First-principles data

[r2SCAN+rVV10] polar o-Hf0.5Zr0.5O2 with 6.25% of the cations replaced by Ce, (111) film at -1% biaxial strain, one quasi-random Hf15Zr15Ce2O64 cell, single domain, axis 1 the long one and 3 along the polarization as counted from fluorite (remark: not checked against measurements): elastic constant C11 = 403 GPa, elastic constant C22 = 403 GPa, elastic constant C33 = 387 GPa, elastic constant C23 = 138 GPa, elastic constant C13 = 128 GPa, elastic constant C12 = 166 GPa